Simulation summary

Task: estimate the PET-OMAD-S (machine-learned potential) result for HfSiO4 in I41md (remark: doubtful: the cell and its end members may not have kept one structure).
Answer: energy of mixing from SiO2 and HfO2 in the P42/mnm structure 154.7 meV/atom